DFT results

[ωB97M-V/SMD//B3LYP-D4 with no outer waters] [ZnCl2(OH)(H2O)]- in aqueous media, tetrahedral, singlet: zinc–chlorine Wiberg bond order (WBO) = 0.24, Wiberg index for the zinc–hydroxide bond = 0.22, Zn–O(water) Wiberg bond order = 0.09